DFT results

ZnHfAl (I4mm, no. 107) was studied in PBEsol, where its resistivity times mean free path, ρλ (mean over directions) equals 11.58 10⁻¹⁶ Ω m², its resistivity times mean free path, ρλ (in the basal plane) equals 9.280 10⁻¹⁶ Ω m², its resistivity times mean free path, ρλ (along c) equals 23.00 10⁻¹⁶ Ω m², its Poisson's ratio (Hill average) equals 0.317, its longitudinal speed of sound in a polycrystal equals 4.358 km/s and its transverse speed of sound in a polycrystal equals 2.255 km/s.

Ag2CdPt (P-6m2, no. 187) was studied in PBEsol, where its resistivity times mean free path, ρλ (mean over directions) equals 9.905 10⁻¹⁶ Ω m², its resistivity times mean free path, ρλ (in the basal plane) equals 8.346 10⁻¹⁶ Ω m², its resistivity times mean free path, ρλ (along c) equals 15.82 10⁻¹⁶ Ω m², its Poisson's ratio (Hill average) equals 0.365, its longitudinal speed of sound in a polycrystal equals 3.839 km/s and its transverse speed of sound in a polycrystal equals 1.770 km/s.

GaNi2In (P4/mmm, no. 123) was studied in PBEsol, where its resistivity times mean free path, ρλ (mean over directions) equals 8.351 10⁻¹⁶ Ω m², its resistivity times mean free path, ρλ (in the basal plane) equals 7.548 10⁻¹⁶ Ω m², its resistivity times mean free path, ρλ (along c) equals 10.60 10⁻¹⁶ Ω m², its Poisson's ratio (Hill average) equals 0.346, its longitudinal speed of sound in a polycrystal equals 4.849 km/s and its transverse speed of sound in a polycrystal equals 2.355 km/s.

PtRh2Sc (P4/mmm, no. 123) was studied in PBEsol, where its resistivity times mean free path, ρλ (mean over directions) equals 7.194 10⁻¹⁶ Ω m², its resistivity times mean free path, ρλ (in the basal plane) equals 7.209 10⁻¹⁶ Ω m², its resistivity times mean free path, ρλ (along c) equals 7.165 10⁻¹⁶ Ω m², its Poisson's ratio (Hill average) equals 0.278, its longitudinal speed of sound in a polycrystal equals 5.446 km/s and its transverse speed of sound in a polycrystal equals 3.020 km/s.